DFT results

* amorphous In-Zn-O with In:Zn = 5:1, O atom (bonded to 3 In and 1 Zn at 2.00 to 2.29 Å), defect-free, quenched sample 1: r²SCAN (remark: such values missed their lab check; a learned potential made the glass) quadrupole coupling C_Q of ¹⁷O -2.31 MHz, field-gradient asymmetry η 0.40
* amorphous 5:1:6 indium-gallium-zinc oxide, O atom (bonded to 3 In and 1 Zn at 2.05 to 2.44 Å), defect-free, quenched sample 2: r2SCAN with semicore states (remark: such values missed their lab check; a learned potential made the glass) quadrupole coupling C_Q of ¹⁷O -2.74 MHz
* a-InGaZnO4 (cooling rate 270 K/ps), O atom (bonded to 1 In, 1 Ga and 1 Zn; to 2 In, 1 Ga and 1 Zn without the defect; 3.98 Å from the defect) at an O vacancy holding one H (charge -1; as H on metal; the missing O was bonded to 2 In and 1 Zn; nearest metals In at 1.9 Å, In at 2.0 Å, In at 2.6 Å, Ga at 3.2 Å and Ga at 3.3 Å): r²SCAN (remark: such values missed their lab check; a learned potential made the glass; metals trap two of the electrons, and in HSE06 such forms are almost never as stable as charge +1; includes a lasting rearrangement of the glass) quadrupole coupling C_Q of ¹⁷O 2.60 MHz, field-gradient asymmetry η 0.75
* amorphous Ga2O3, O atom (bonded to 4 Ga; to 3 Ga without the defect; 2.97 Å from the defect) at interstitial H (charge -1; as a hydroxyl; nearest metals Ga at 2.6 Å, Ga at 2.6 Å, Ga at 2.8 Å, Ga at 2.9 Å and Ga at 3.1 Å): r²SCAN (remark: such values missed their lab check; a learned potential made the glass; metals trap two of the electrons, and in HSE06 such forms are almost never as stable as charge +1; includes a lasting rearrangement of the glass) quadrupole coupling C_Q of ¹⁷O 2.82 MHz, field-gradient asymmetry η 0.50
* amorphous Ga-Zn-O with Ga:Zn = 1:2, O atom (bonded to 1 Ga and 3 Zn; 3.71 Å from the defect) at an O vacancy holding two H (charge +2; as one H on metal and a hydroxyl; the missing O was bonded to 2 Ga and 1 Zn; nearest metals Ga at 1.8 Å, Ga at 1.9 Å, Zn at 2.3 Å, Zn at 2.7 Å and Zn at 3.6 Å): r²SCAN (remark: such values missed their lab check; a learned potential made the glass) quadrupole coupling C_Q of ¹⁷O 3.65 MHz, field-gradient asymmetry η 0.87
* amorphous 10:1:1 indium-gallium-zinc oxide, O atom (bonded to 2 In and 1 Ga; 2.93 Å from the defect) at an O vacancy holding two H (charge 0; as two H on metals; the missing O was bonded to 3 In; nearest metals In at 1.7 Å, In at 2.3 Å, In at 2.3 Å, In at 3.1 Å and In at 3.6 Å): HSE06 on r2SCAN geometries (remark: such values missed their lab check; a learned potential made the glass) quadrupole coupling C_Q of ¹⁷O 5.17 MHz
* amorphous In-Zn oxide (In:Zn = 1:3), O atom (neighbours Zn at 1.93 Å (which has 4 O), Zn at 2.03 Å (4 O), Zn at 2.11 Å (4 O), In at 2.15 Å (5 O); 2.37 Å from the defect) at an O vacancy holding one H (charge -1; as H on metal; the missing O was bonded to 1 In and 3 Zn; nearest metals Zn at 1.5 Å, Zn at 2.0 Å, Zn at 2.1 Å, In at 2.1 Å and In at 3.5 Å): HSE06 on r2SCAN geometries (remark: such values missed their lab check; a learned potential made the glass; it may ionize in a larger cell; metals trap two of the electrons, and in HSE06 such forms are almost never as stable as charge +1; the sign means little, as η is near 1) quadrupole coupling C_Q of ¹⁷O -2.82 MHz, field-gradient asymmetry η 0.98
* amorphous Ga-Zn-O with Ga:Zn = 5:1, O atom (bonded to 3 Ga; 2.98 Å from the defect) at an O vacancy holding one H (charge +1; as H on metal; the missing O was bonded to 3 Ga; nearest metals Ga at 1.8 Å, Ga at 2.2 Å, Ga at 2.4 Å, Ga at 3.3 Å and Ga at 3.5 Å): r²SCAN (remark: such values missed their lab check; a learned potential made the glass) quadrupole coupling C_Q of ¹⁷O 5.96 MHz, field-gradient asymmetry η 0.32